First-principles data

PBEsol gives PtPd3 (Cmmm) a density of electronic states g(E) within roughly 0.2 eV on either side of the Fermi level of 2.004 states/eV per atom, an average Fermi velocity of 2.728 10⁵ m/s, an unscreened plasma energy averaged over polarisation directions of 7.138 eV, a (ρλ)_avg over directions of 4.449 10⁻¹⁶ Ω m² and a relative total energy (Pm-3m phase taken as zero) of -1.07 meV per atom.